DFT results

Crystal, Space group, Method, Result, experiment
CdZn4Te5, I-4, HSE06, calculated E_g^dir 2.06 eV; calculated fundamental gap including spin–orbit effects 1.75 eV, -
SrSiO3, P-1, HSE06, calculated E_g^dir 6.26 eV, -
Cu2SiTe3, "Cc, #9", HSE06, calculated E_g^dir 1.00 eV; calculated fundamental gap including spin–orbit effects 0.68 eV, -
In2S3, "R-3m, #166", HSE06, calculated E_g^dir 1.86 eV, "In2S3 (β, I41/amd): smallest direct gap = 2.03 eV (300 K, optical)"